According to HSE06 + SOC, the interface of In0.4375Al0.5Ga0.0625Sb with Al0.9375In0.0625Sb on AlSb(110) has a conduction-band edge of Al0.9375In0.0625Sb above that of In0.4375Al0.5Ga0.0625Sb of 0.197 eV, a valence-band edge of In0.4375Al0.5Ga0.0625Sb above that of Al0.9375In0.0625Sb of 0.326 eV, a calculated energy gap of In0.4375Al0.5Ga0.0625Sb of 0.956 eV and a calculated energy gap of Al0.9375In0.0625Sb of 1.48 eV. At the r2SCAN+rVV10 level, a vertical ZrS2/W0.75Mo0.25Te2 heterostructure of monolayers (remark: unreliable, as it has next to no gap) shows an adhesion energy of 15.9 meV/Å², an interlayer distance of 3.58 Å and an interfacial dipole of 0.305 eV. According to r2SCAN+rVV10, an Ag2BaSnS4(010)/Ag3PSe4(010) junction has a work of separation per unit area of 0.364 J/m², a shortest nearest-neighbour distance across the interface of 2.62 Å and an interfacial dipole of 0.0717 eV. According to r2SCAN+rVV10, a CaB2O4(001)/Pb2ZrTiO6(110) [perovskite (100)] junction has a work of separation per unit area of 1.09 J/m², a shortest nearest-neighbour distance across the interface of 1.50 Å and an interfacial dipole of 0.00186 eV. According to r2SCAN+rVV10, a Na(110)/TaNi3(100) junction, fit 4 has a work of separation per unit area of 1.57 J/m², a shortest nearest-neighbour distance across the interface of 2.66 Å and a junction contact potential of -2.06 eV. At the r2SCAN+rVV10 level, a RuAl(100)/InN(11-20) junction (remark: this method failed a lab check: work of separation) shows a work of separation per unit area of 3.52 J/m². According to r2SCAN+rVV10, Fm-3m ZrN(100) on Pm-3m BaMoO3(100) has a work of separation per unit area of 2.16 J/m², a shortest nearest-neighbour distance across the interface of 2.14 Å and a junction contact potential of -1.16 eV. According to r2SCAN+rVV10 with HSE06 band edges, Pnma PdSi(101) on I-42d MgGeAs2(001) (remark: this method failed a lab check: a barrier's change between two metals on one substrate) has a ΦBn of 0.931 eV and a ΦBp of 0.582 eV. At the r2SCAN+rVV10 with HSE06 band edges level, Bi(0001) on InSiTe3(0001) (remark: this method failed a lab check: a barrier's change between two metals on one substrate) shows a ΦBn of 0.103 eV and a ΦBp of 0.770 eV. According to DFT-r2SCAN, NaNi4Zn8(111) surface (space group I4/mmm, #139) (spin-restricted) has an E_surf of 1.3 J/m². At the r2SCAN+rVV10 level, a GdAlO3(001)/CaCN2(01-12) junction shows a work of separation per unit area of 1.60 J/m², a shortest nearest-neighbour distance across the interface of 2.22 Å and an interfacial dipole of 1.02 eV. At the r2SCAN+rVV10 level, a Li(110)/Ta2B(001) junction, fit 3 shows a work of separation per unit area of 2.35 J/m², a shortest nearest-neighbour distance across the interface of 2.56 Å and a junction contact potential of -2.17 eV.